First-principles data

compound, space group, theory, density of states N(E) averaged over approximately EF ± 0.4 eV [states/eV per atom], "energy of mixing ΔE_mix (reference states: BaMo3Se3 and BaW3Se3, both in space group P63/m) [meV per atom]"
BaMoW2Se3, P21/m, PBEsol, 0.413, -1.707